formula & system & theory & remark & optical effective mass along a (undoped host with as many electrons in rigid bands) [m_e] & optical effective mass along b (undoped host with as many electrons in rigid bands) [m_e] & optical effective mass along c (undoped host with as many electrons in rigid bands) [m_e] \\
\hline
MgZnO$_2$, Pmc2₁ phase, with 6.25% of Mg replaced by Hf (1.3 × 10^21 cm^-3) & ordered alloy, periodic array of neutral dopants, at the undoped r2SCAN lattice, no spin-orbit coupling & r2SCAN & the same calculation in HSE06 missed its lab check & 0.591 & 0.612 & 0.599 \\